At the r²SCAN level, tetragonal titanium monoaluminide (TiAl) (space group P4/mmm) (L1_0 phase at a negative pressure of −2 GPa held constant, pulled along [001], all other stresses relaxed, stress and strain referred to the dilated cell) (remark: past the first instability in r2SCAN) shows a separation of the titanium–aluminum neighbours most extended by the load at 35% applied tensile strain of 3.347 Å, a separation of the titanium–aluminum neighbours most extended by the load at 37.5% applied tensile strain of 3.388 Å, a separation of the titanium–aluminum neighbours most extended by the load at 40% applied tensile strain of 3.429 Å and a separation of the titanium–aluminum neighbours most extended by the load at 42.5% applied tensile strain of 3.471 Å.